Relaxed structures from a DFT study of interstitial O near the interface of monoclinic HfO2(001) on amorphous SiO2

They can include metastable forms and reference structures, such as a clean host or a free molecule. Learned potentials proposed many of the starting structures, and made any amorphous part.

A periodic cell (Hf50O179Si39, charge -2), relaxed in r2SCAN:
268
Lattice="11.4649 0 0 0.1224 11.5557 0 0 0 26.6217" pbc="T T T"
O 10.598 1.737 0.085
O 0.532 4.064 0.089
O 2.892 8.633 0.1
O 7.943 8.759 0.111
O 3.478 11.291 0.08
O 1.198 6.722 0.205
O 2.692 2.247 0.4
O 6.284 4.24 0.444
O 0.599 9.298 0.529
O 7.472 0.014 0.615
O 9.67 5.269 0.595
O 5.414 7.017 0.806
Hf 5.681 11.364 0.763
Hf 3.511 6.755 1.017
Hf 10 8.982 0.989
Hf 9.14 0.677 1.331
Hf 0.808 2.243 1.261
Hf 4.868 3.22 1.442
O 8.157 2.414 1.549
Hf 7.917 4.376 1.458
Hf 0.189 5.597 1.631
Hf 2.438 10.101 1.556
O 3.626 4.845 1.733
Hf 6.839 7.913 1.703
O 1.221 0.314 1.775
O 5.903 9.673 1.922
O 10.65 7.351 2.002
O 5.513 1.389 2.385
O 10.193 10.624 2.374
O 7.784 6.169 2.544
O 0.903 3.749 2.569
O 3.321 8.37 2.579
O 10.772 1.712 2.741
O 8.634 8.654 2.737
O 3.927 10.96 2.744
O 1.8 6.293 2.782
O 6.237 3.935 2.912
O 8.182 0.476 3.238
O 3.542 2.825 3.206
O 1.308 9.758 3.288
O 8.745 3.807 3.435
O 10.665 5.306 3.421
O 5.906 7.544 3.538
Hf 0.26 0.019 3.663
Hf 7.361 2.259 3.722
Hf 2.625 4.577 3.711
Hf 9.54 6.979 3.763
Hf 4.886 9.334 3.755
Hf 4.058 1.058 4.01
Hf 10.619 3.332 4.134
Hf 1.807 7.953 4.138
Hf 8.715 10.27 4.098
Hf 6.379 5.634 4.213
O 2.016 0.77 4.401
O 4.339 5.361 4.504
O 11.255 7.708 4.549
O 6.686 10.027 4.48
O 10.566 10.606 5.017
O 5.928 1.336 5.07
O 1.327 3.674 5.122
O 8.889 2.237 5.217
O 8.264 5.968 5.204
O 3.678 8.255 5.175
O 11.284 1.485 5.324
O 4.407 10.733 5.345
O 2.061 6.118 5.414
O 8.975 8.411 5.406
O 6.691 3.81 5.453
O 3.65 2.095 5.877
O 1.4 9.015 5.933
O 10.458 4.362 5.952
O 8.304 11.249 5.967
O 5.974 6.586 6.087
Hf 1.649 1.78 6.254
Hf 10.873 8.713 6.349
Hf 6.316 10.985 6.296
Hf 8.5 4.026 6.446
Hf 3.943 6.363 6.369
Hf 9.815 0.697 6.62
Hf 5.354 2.757 6.719
Hf 0.763 5.071 6.738
Hf 3.139 9.684 6.738
Hf 7.721 7.355 6.802
O 6.711 9.122 7.112
O 2.198 11.482 7.054
O 4.387 4.547 7.165
O 11.287 6.877 7.204
O 9.258 2.496 7.596
O 10.856 10.388 7.604
O 6.253 1.081 7.698
O 1.661 3.401 7.708
O 8.572 5.663 7.839
O 4.016 7.977 7.78
O 0.148 1.331 7.944
O 4.807 10.55 7.946
O 2.444 5.945 8.031
O 7.013 3.62 8.062
O 9.366 8.233 8.055
O 8.794 0.159 8.485
O 4.258 2.429 8.535
O 2.001 9.316 8.495
O 11.144 4.727 8.629
O 6.671 7.05 8.725
Hf 1.075 11.143 8.828
Hf 5.675 8.823 8.94
Hf 7.925 1.911 9.022
Hf 3.294 4.214 8.952
Hf 10.238 6.54 9.064
Hf 4.708 0.618 9.291
Hf 9.378 9.927 9.279
Hf 0.096 2.9 9.363
Hf 2.494 7.582 9.428
Hf 7.098 5.229 9.47
O 2.724 0.235 9.689
O 7.401 9.566 9.721
O 5.088 4.891 9.886
O 0.533 7.147 9.904
O 9.652 2.295 10.143
O 11.233 10.145 10.168
O 6.572 0.844 10.32
O 1.973 3.177 10.29
O 4.416 7.736 10.408
O 0.482 0.987 10.527
O 8.958 5.384 10.456
O 5.142 10.231 10.525
O 7.33 3.316 10.611
O 2.813 5.598 10.627
O 9.693 7.899 10.76
O 4.312 1.658 11.087
O 2.1 8.892 11.096
O 8.953 11.004 11.107
O 11.233 3.925 11.278
Hf 2.315 1.212 11.51
Hf 4.695 5.936 11.616
O 6.703 6.138 11.55
Hf 7.067 10.464 11.598
Hf 9.206 3.65 11.663
Hf 0.102 8.307 11.686
Hf 10.601 0.057 11.791
Hf 6.123 2.197 11.847
Hf 3.835 9.491 11.896
Hf 1.542 4.604 12.009
Hf 8.435 7.04 12.367
O 7.557 8.772 12.383
O 3.048 11.178 12.401
O 5.007 3.857 12.537
O 1.453 6.914 12.536
O 10.994 9.909 12.681
O 2.523 2.902 12.839
O 7.209 0.668 12.927
O 9.652 1.649 12.915
O 3.978 7.767 13.034
O 0.69 0.68 13.128
O 7.606 3.074 13.122
O 5.472 10.5 13.095
O 9.368 4.966 13.162
O 10.498 7.119 13.206
O 3.28 5.425 13.263
O 4.753 1.586 13.644
Si 3.97 3.095 13.552
Si 2.689 6.91 13.572
Si 8.243 1.699 13.708
O 0.508 4.827 13.677
Si 10.621 5.632 13.96
Si 5.012 0.024 14.246
O 1.562 9.81 14.249
O 8.082 6.958 14.374
Si 0.805 11.287 14.423
O 3.832 3.51 15.068
O 2.242 7.391 15.065
O 3.92 10.967 15.085
O 10.771 11.046 15.056
O 8.172 1.663 15.337
O 6.098 0.228 15.423
Si 1.552 8.787 15.519
O 10.452 5.437 15.569
O 8.9 9.171 15.596
O 1.515 0.406 15.675
Si 8.211 7.691 15.776
O 11.463 8.641 15.927
Si 10.32 9.805 16.003
Si 6.847 1.367 16.266
Si 2.872 11.098 16.286
O 6.746 7.836 16.432
O 5.949 2.721 16.455
Si 4.559 3.57 16.492
O 2.376 9.587 16.682
O 4.756 5.145 16.783
O 9.032 6.943 16.998
Si 10.263 5.905 17.094
O 3.398 0.302 17.549
O 3.487 2.963 17.531
O 10.254 10.361 17.508
O 0.147 6.633 17.619
O 7.162 0.775 17.741
O 4.549 7.701 17.67
Si 6.063 8.303 17.799
Si 4.188 6.136 17.935
O 6.297 9.891 17.884
O 2.609 5.968 18.122
O 10.024 4.724 18.229
Si 3.065 1.661 18.373
O 1.492 1.661 18.711
Si 7.015 11.061 18.74
Si 1.214 6.391 18.796
Si 10.065 10.579 19.081
O 6.628 7.688 19.205
O 4.962 5.65 19.267
O 8.462 10.658 19.373
O 10.713 0.375 19.502
O 1.403 7.741 19.642
O 3.987 1.699 19.683
Si 10.712 4.403 19.695
O 0.654 5.21 19.749
Si 0.374 1.468 19.872
O 10.767 9.365 19.903
O 5.943 11.347 19.913
O 11.027 2.85 19.97
Si 6.126 6.418 20.078
O 7.377 5.445 20.324
O 1.81 10.169 20.449
Si 0.754 8.93 20.499
Si 4.821 0.778 20.709
O 9.79 4.865 20.94
O 1.176 1.03 21.232
O 5.843 1.713 21.52
O 5.452 6.804 21.506
O 3.669 0.005 21.58
Si 8.321 5.014 21.57
Si 2.186 11.258 21.61
O 5.22 4.18 21.99
O 0.584 8.468 22.042
O 7.75 3.588 22.15
Si 6.249 2.995 22.402
Si 5.037 5.677 22.602
O 8.293 6.197 22.69
O 1.701 10.602 23.023
O 3.551 5.807 23.149
Si 0.737 9.319 23.417
O 6.082 2.468 23.924
O 6.032 5.779 23.866
O 10.735 9.775 23.886
Si 7.409 6.585 24.024
O 10.098 0.664 24.309
O 7.084 8.137 24.271
O 11.326 2.901 24.434
O 1.728 4.652 24.404
O 8.244 10.366 24.501
O 3.605 1.387 24.59
Si 3.236 5.154 24.62
O 1.331 8.41 24.604
O 10.7 5.405 24.788
Si 9.777 10.722 24.772
Si 4.843 2.41 24.956
O 4.178 3.875 24.965
Si 0.353 4.293 25.102
Si 11.156 1.497 25.177
O 8.181 6.001 25.31
Si 7.241 9.378 25.337
O 1.161 0.821 25.468
O 3.469 6.217 25.744
O 5.899 10.14 25.748
Si 9.707 6.161 25.819
Si 2.739 1.013 25.924
O 10.181 7.67 26.006
Si 1.393 8.213 26.211
O 5.283 1.849 26.42
O 9.995 10.701 26.375

A periodic cell (Hf50O179Si39), relaxed in r2SCAN:
268
Lattice="11.4649 0 0 0.1224 11.5557 0 0 0 26.6217" pbc="T T T"
O 0.531 4.083 0.045
O 10.492 1.837 0.094
O 2.881 8.646 0.084
O 7.939 8.845 0.11
O 3.45 11.323 0.083
O 1.17 6.735 0.197
O 6.148 4.169 0.296
O 2.778 2.299 0.506
O 9.648 5.3 0.53
O 0.588 9.314 0.505
O 7.451 0.259 0.611
O 5.459 7.021 0.748
Hf 5.677 11.41 0.686
Hf 3.549 6.786 0.949
Hf 9.996 9.021 0.972
Hf 0.779 2.238 1.215
Hf 7.757 4.497 1.233
Hf 9.122 0.792 1.393
Hf 4.726 3.197 1.382
Hf 2.408 10.102 1.544
Hf 0.136 5.588 1.579
O 3.613 4.904 1.747
Hf 6.825 7.992 1.675
O 1.191 0.317 1.766
O 8.309 2.693 1.8
O 5.862 9.736 1.889
O 10.634 7.36 1.997
O 5.475 1.452 2.358
O 10.132 10.695 2.391
O 0.917 3.777 2.537
O 7.75 6.17 2.456
O 3.294 8.36 2.563
O 10.815 1.753 2.733
O 8.617 8.674 2.72
O 6.298 4.027 2.818
O 1.681 6.279 2.816
O 3.862 10.973 2.769
O 3.55 2.861 3.229
O 10.333 5.122 3.23
O 8.139 0.562 3.274
O 1.251 9.742 3.268
O 5.889 7.584 3.492
Hf 0.217 0.009 3.647
Hf 7.147 2.301 3.683
Hf 2.625 4.626 3.696
Hf 9.499 6.976 3.708
Hf 4.84 9.357 3.744
Hf 3.979 1.059 4.025
Hf 10.865 3.359 4.15
Hf 1.778 7.938 4.127
Hf 8.671 10.309 4.091
Hf 6.322 5.694 4.17
O 1.942 0.794 4.399
O 8.859 3.041 4.5
O 4.326 5.398 4.474
O 6.66 10.028 4.458
O 11.233 7.563 4.559
O 5.872 1.32 5.033
O 10.553 10.557 5.038
O 1.317 3.641 5.095
O 8.226 5.934 5.108
O 3.655 8.253 5.159
O 11.156 1.475 5.329
O 4.378 10.73 5.343
O 6.604 3.788 5.382
O 2.069 6.085 5.414
O 8.956 8.392 5.374
O 3.6 2.046 5.903
O 1.37 8.974 5.92
O 8.283 11.314 5.912
O 10.504 4.385 5.957
O 5.963 6.599 6.054
Hf 1.598 1.739 6.281
Hf 8.484 4.06 6.344
Hf 10.859 8.62 6.341
Hf 6.286 10.965 6.294
Hf 3.932 6.362 6.381
Hf 9.911 0.422 6.696
Hf 5.323 2.754 6.716
Hf 3.117 9.654 6.744
Hf 0.78 5.066 6.783
Hf 7.709 7.35 6.787
O 2.142 11.445 7.033
O 8.98 2.242 7.132
O 4.367 4.535 7.133
O 6.735 9.135 7.113
O 11.32 6.857 7.229
O 10.888 10.283 7.637
O 6.217 1.049 7.663
O 1.658 3.352 7.705
O 8.58 5.659 7.753
O 4.019 7.959 7.774
O 0.104 1.291 7.944
O 4.789 10.523 7.923
O 7.022 3.622 7.989
O 2.448 5.924 8.044
O 9.362 8.197 8.039
O 8.817 0.076 8.489
O 4.285 2.436 8.541
O 2.016 9.301 8.511
O 11.168 4.712 8.62
O 6.679 7.038 8.691
Hf 7.916 1.868 8.898
Hf 5.68 8.81 8.948
Hf 1.095 11.114 8.873
Hf 3.321 4.211 8.975
Hf 10.234 6.514 9.07
Hf 4.702 0.596 9.283
Hf 9.399 9.85 9.343
Hf 0.167 2.894 9.366
Hf 7.099 5.202 9.434
Hf 2.5 7.56 9.47
O 2.71 0.265 9.656
O 7.422 9.53 9.75
O 9.642 2.433 9.866
O 5.088 4.888 9.853
O 0.522 7.122 9.928
O 11.268 10.118 10.2
O 6.594 0.808 10.274
O 2.025 3.178 10.302
O 8.981 5.35 10.354
O 4.45 7.729 10.401
O 0.47 0.991 10.54
O 7.334 3.267 10.522
O 5.132 10.241 10.487
O 2.833 5.603 10.643
O 9.666 7.902 10.764
O 4.325 1.621 11.074
O 2.134 8.833 11.123
O 8.98 11.035 11.079
O 11.25 3.863 11.254
Hf 2.324 1.198 11.534
O 6.741 5.992 11.504
Hf 9.214 3.637 11.571
Hf 4.725 5.908 11.635
Hf 7.071 10.511 11.568
Hf 0.112 8.264 11.726
Hf 10.631 0.007 11.825
Hf 6.132 2.209 11.803
Hf 3.9 9.447 11.908
Hf 1.55 4.588 12.03
O 6.85 8.438 12.195
O 3.037 11.123 12.335
Hf 8.405 7.027 12.405
O 5.004 3.857 12.5
O 1.455 6.869 12.57
O 10.994 9.862 12.702
O 9.656 1.681 12.809
O 2.531 2.886 12.846
O 8.03 9.135 12.801
O 7.221 0.706 12.875
O 7.63 3.108 13.046
O 9.331 5.042 13.025
O 4.005 7.691 13.014
O 0.711 0.66 13.142
O 5.481 10.553 13.063
O 10.493 7.132 13.232
O 3.271 5.375 13.282
O 4.771 1.609 13.618
Si 3.982 3.112 13.553
O 0.441 4.78 13.642
Si 2.707 6.872 13.594
Si 8.261 1.737 13.651
Si 10.577 5.618 13.934
Si 5.039 0.062 14.24
O 1.593 9.812 14.258
O 8.04 6.933 14.372
Si 0.835 11.285 14.456
O 3.862 3.517 15.068
O 2.285 7.393 15.073
O 3.941 11.012 15.071
O 10.791 11.034 15.053
O 8.201 1.706 15.275
O 6.144 0.26 15.389
O 10.367 5.374 15.526
Si 1.602 8.793 15.536
O 8.953 9.124 15.576
O 1.536 0.409 15.7
Si 8.215 7.677 15.779
O 11.519 8.651 15.96
Si 10.348 9.789 16.008
Si 6.889 1.404 16.235
Si 2.913 11.118 16.299
O 5.989 2.754 16.428
O 6.754 7.863 16.42
Si 4.594 3.595 16.492
O 2.445 9.596 16.68
O 4.774 5.173 16.771
O 9.023 6.903 16.985
Si 10.243 5.85 17.067
O 3.526 2.985 17.53
O 0.157 6.555 17.542
O 10.241 10.356 17.502
O 3.432 0.33 17.555
O 7.204 0.801 17.702
O 4.56 7.728 17.658
Si 6.07 8.338 17.786
Si 4.2 6.163 17.925
O 6.306 9.925 17.855
O 2.622 5.993 18.113
O 10.007 4.691 18.22
Si 3.077 1.692 18.372
O 1.5 1.692 18.69
Si 7.026 11.097 18.71
Si 1.202 6.379 18.755
Si 10.059 10.598 19.073
O 6.644 7.725 19.19
O 4.979 5.68 19.256
O 8.46 10.693 19.367
O 10.731 0.386 19.47
O 1.337 7.74 19.598
O 3.969 1.734 19.701
Si 10.712 4.395 19.686
O 0.652 5.203 19.718
Si 0.386 1.477 19.854
O 10.744 9.389 19.913
O 5.944 11.391 19.871
O 11.029 2.849 19.986
Si 6.142 6.456 20.057
O 7.389 5.481 20.323
O 1.815 10.148 20.447
Si 0.731 8.93 20.482
Si 4.818 0.792 20.692
O 9.799 4.876 20.936
O 1.19 1.022 21.21
O 5.838 1.722 21.518
O 5.468 6.84 21.491
Si 8.329 5.029 21.558
Si 2.196 11.251 21.589
O 3.803 11.551 21.566
O 5.22 4.205 21.976
O 0.562 8.479 22.035
O 7.749 3.606 22.142
Si 6.247 3.014 22.371
Si 5.031 5.708 22.564
O 8.296 6.196 22.707
O 1.709 10.614 23.022
O 3.538 5.836 23.102
Si 0.745 9.329 23.4
O 6.063 2.494 23.904
O 5.996 5.824 23.86
O 10.768 9.799 23.939
Si 7.385 6.601 24.005
O 10.13 0.692 24.318
O 7.102 8.165 24.264
O 11.237 2.98 24.406
O 1.698 4.689 24.353
O 8.274 10.409 24.493
O 3.534 1.432 24.581
Si 3.21 5.181 24.557
O 1.336 8.402 24.585
O 10.695 5.494 24.751
Si 9.805 10.758 24.793
Si 4.808 2.437 24.899
O 4.129 3.892 24.931
Si 0.325 4.356 25.057
Si 11.092 1.605 25.195
O 8.133 6.022 25.328
Si 7.267 9.416 25.297
O 1.127 1.062 25.658
O 3.447 6.228 25.707
O 5.935 10.201 25.718
Si 9.682 6.214 25.779
Si 2.76 1.093 25.969
O 10.136 7.725 25.998
Si 1.381 8.218 26.186
O 5.216 1.834 26.369
O 9.974 10.764 26.412

A periodic cell (Hf50O179Si39, charge +2), relaxed in HSE06:
268
Lattice="11.4649 0 0 0.1224 11.5557 0 0 0 26.6217" pbc="T T T"
O 10.501 1.829 0.114
O 0.538 4.076 0.056
O 2.893 8.644 0.094
O 7.956 8.836 0.115
O 3.461 11.326 0.108
O 1.202 6.737 0.223
O 6.164 4.151 0.328
O 2.799 2.296 0.532
O 9.638 5.294 0.525
O 0.604 9.303 0.515
O 7.462 0.265 0.625
O 5.484 7.022 0.75
Hf 5.7 11.399 0.659
Hf 3.575 6.785 0.918
Hf 10.015 9.01 0.964
Hf 0.795 2.226 1.215
Hf 7.771 4.484 1.253
Hf 9.136 0.779 1.4
Hf 4.726 3.192 1.387
Hf 2.414 10.095 1.549
Hf 0.141 5.58 1.57
Hf 6.837 8 1.675
O 1.2 0.307 1.794
O 8.312 2.678 1.838
O 3.63 4.916 1.779
O 5.875 9.741 1.915
O 10.639 7.346 2.017
O 5.479 1.459 2.392
O 10.135 10.69 2.416
O 0.919 3.772 2.546
O 7.755 6.165 2.481
O 3.294 8.353 2.58
O 10.831 1.741 2.747
O 8.629 8.664 2.743
O 6.315 4.024 2.842
O 1.663 6.262 2.848
O 3.858 10.957 2.801
O 3.545 2.851 3.236
O 10.325 5.098 3.228
O 8.136 0.537 3.291
O 1.251 9.727 3.279
O 5.889 7.573 3.492
Hf 0.338 11.541 3.647
Hf 7.147 2.277 3.671
Hf 2.63 4.616 3.686
Hf 9.514 6.952 3.693
Hf 4.849 9.348 3.749
Hf 3.969 1.048 4.026
Hf 10.87 3.342 4.142
Hf 1.781 7.927 4.12
Hf 8.665 10.296 4.101
Hf 6.323 5.69 4.163
O 1.94 0.786 4.422
O 8.866 3.003 4.524
O 4.337 5.38 4.511
O 6.664 10.012 4.515
O 11.238 7.543 4.577
O 5.875 1.287 5.074
O 1.308 3.627 5.109
O 8.235 5.878 5.137
O 10.541 10.527 5.065
O 3.655 8.245 5.183
O 11.153 1.443 5.352
O 6.607 3.76 5.398
O 2.082 6.065 5.435
O 8.959 8.332 5.413
O 4.379 10.726 5.362
O 3.603 2.048 5.911
O 1.368 8.964 5.925
O 8.29 11.306 5.947
O 10.506 4.36 5.97
O 5.988 6.634 6.055
Hf 1.599 1.733 6.273
Hf 8.498 3.995 6.33
Hf 10.874 8.602 6.331
Hf 6.288 11.053 6.296
Hf 3.943 6.356 6.366
Hf 9.924 0.394 6.718
Hf 5.31 2.772 6.725
Hf 3.112 9.663 6.738
Hf 0.782 5.048 6.777
Hf 7.796 7.195 6.776
O 6.688 9.037 7.067
O 2.126 11.434 7.056
O 8.975 2.2 7.159
O 4.39 4.552 7.179
O 11.314 6.839 7.256
O 6.196 1.088 7.701
O 1.656 3.351 7.723
O 10.855 10.241 7.667
O 8.605 5.593 7.796
O 4.025 7.949 7.804
O 4.748 10.493 7.932
O 0.111 1.274 7.96
O 7.025 3.616 8.008
O 2.451 5.92 8.057
O 9.337 8.137 8.093
O 7.227 9.92 8.08
O 4.251 2.425 8.545
O 2.006 9.279 8.518
O 8.891 0.092 8.614
O 11.171 4.689 8.636
O 6.666 7.008 8.668
Hf 7.924 1.863 8.901
Hf 1.084 11.094 8.873
Hf 3.315 4.204 8.981
Hf 5.589 8.735 8.965
Hf 10.27 6.477 9.078
Hf 4.675 0.595 9.272
Hf 0.179 2.872 9.373
Hf 7.078 5.182 9.446
Hf 9.377 9.8 9.363
Hf 2.474 7.538 9.461
O 2.707 0.226 9.69
O 9.648 2.442 9.884
O 5.095 4.851 9.904
O 0.541 7.096 9.956
O 11.207 10.114 10.191
O 6.596 0.791 10.291
O 2.025 3.158 10.324
O 7.424 9.002 10.305
O 8.952 5.385 10.446
O 4.424 7.738 10.418
O 0.463 0.957 10.547
O 7.353 3.258 10.533
O 5.184 10.236 10.51
O 2.847 5.589 10.657
O 9.736 7.857 10.795
O 4.342 1.615 11.072
O 2.122 8.849 11.132
O 8.915 10.89 11.166
O 11.258 3.86 11.262
Hf 2.32 1.183 11.543
O 6.715 6.035 11.532
Hf 9.248 3.582 11.589
Hf 6.967 10.703 11.626
Hf 4.702 5.894 11.673
O 7.347 8.667 11.713
Hf 6.11 2.282 11.816
Hf 0.144 8.235 11.759
Hf 10.733 11.523 11.833
Hf 3.864 9.443 11.913
Hf 1.571 4.569 12.045
Hf 8.518 6.852 12.267
O 3.119 11.147 12.378
O 4.987 3.845 12.559
O 1.481 6.856 12.589
O 10.988 9.833 12.704
O 9.62 1.659 12.807
O 7.192 0.752 12.903
O 2.537 2.864 12.854
O 4.014 7.694 13.014
O 0.714 0.626 13.097
O 7.63 3.126 13.056
O 9.337 4.992 13.071
O 5.55 10.478 13.141
O 10.521 7.049 13.202
O 3.284 5.381 13.303
O 4.76 1.565 13.623
Si 3.969 3.059 13.6
O 0.469 4.731 13.649
Si 2.721 6.875 13.625
Si 8.25 1.769 13.693
Si 10.615 5.562 13.953
O 7.993 7.227 14.14
O 1.606 9.823 14.246
Si 5.045 0.034 14.288
Si 0.863 11.298 14.451
O 3.835 3.466 15.102
O 2.288 7.423 15.079
O 3.97 10.952 15.107
O 10.824 11.08 15.052
O 8.194 1.729 15.301
O 6.162 0.28 15.401
O 10.394 5.333 15.525
Si 1.587 8.818 15.538
O 8.945 9.231 15.488
O 1.592 0.449 15.644
Si 8.193 7.788 15.651
O 11.494 8.677 15.907
Si 10.347 9.835 15.996
Si 6.882 1.423 16.278
O 6.747 7.93 16.325
Si 2.916 11.131 16.311
O 5.984 2.771 16.439
Si 4.581 3.602 16.523
O 4.739 5.188 16.738
O 2.392 9.632 16.692
O 9.009 6.938 16.789
Si 10.213 5.887 17.039
O 3.433 0.358 17.546
O 0.101 6.616 17.536
O 10.218 10.346 17.497
O 3.534 3.004 17.574
O 4.572 7.734 17.6
O 7.182 0.805 17.729
Si 6.084 8.329 17.739
Si 4.169 6.186 17.893
O 6.327 9.912 17.865
O 2.584 6.055 18.055
O 9.95 4.747 18.192
Si 3.074 1.702 18.396
O 1.498 1.692 18.687
Si 1.168 6.405 18.732
Si 7.017 11.088 18.735
O 6.664 7.658 19.108
Si 10.052 10.602 19.075
O 4.933 5.685 19.22
O 10.726 0.391 19.439
O 8.457 10.701 19.374
Si 10.682 4.404 19.642
O 1.308 7.738 19.61
O 3.967 1.719 19.716
O 0.628 5.198 19.654
Si 0.37 1.485 19.837
O 11.003 2.857 19.92
O 10.735 9.397 19.912
O 5.926 11.371 19.884
Si 6.127 6.425 20.011
O 7.354 5.433 20.289
Si 0.714 8.932 20.493
O 1.799 10.143 20.457
Si 4.807 0.776 20.711
O 9.779 4.873 20.897
O 1.163 1.022 21.196
O 5.46 6.822 21.445
O 5.831 1.702 21.53
Si 8.311 5.01 21.522
Si 2.171 11.255 21.588
O 3.778 11.551 21.576
O 5.232 4.194 21.981
O 0.541 8.484 22.045
O 7.751 3.59 22.128
Si 6.253 2.998 22.368
Si 5.038 5.705 22.538
O 8.285 6.19 22.656
O 1.683 10.624 23.024
O 3.547 5.816 23.092
Si 0.741 9.33 23.405
O 5.998 5.857 23.832
O 6.073 2.482 23.906
Si 7.402 6.605 23.962
O 10.771 9.784 23.975
O 7.144 8.168 24.248
O 10.155 0.685 24.341
O 11.242 2.977 24.423
O 1.726 4.658 24.368
Si 3.234 5.163 24.545
O 8.283 10.423 24.515
O 3.545 1.429 24.599
O 1.347 8.409 24.594
O 10.732 5.496 24.765
Si 9.815 10.758 24.808
Si 4.824 2.43 24.9
O 4.154 3.886 24.952
Si 0.346 4.348 25.061
Si 11.104 1.607 25.212
O 8.159 6.019 25.278
Si 7.29 9.402 25.291
O 1.142 1.091 25.707
O 3.46 6.213 25.698
O 5.955 10.173 25.732
Si 9.689 6.2 25.766
Si 2.783 1.098 25.989
O 10.155 7.701 26.028
Si 1.395 8.213 26.186
O 5.221 1.823 26.379
O 9.978 10.76 26.433
